DFT results

InGa2Se4 (Cc) | DFT-r2SCAN | density ρ: 4.86 g cm⁻³ | E_compound − E_competing phases: 28 meV atom⁻¹ | cohesion energy: 3.27 eV atom⁻¹
TaIrAl (Cmcm) | DFT-r2SCAN | density ρ: 14.50 g cm⁻³ | E_compound − E_competing phases: 100 meV atom⁻¹ | cohesion energy: 6.90 eV atom⁻¹ | Fermi-level density of states: 0.63 per eV per atom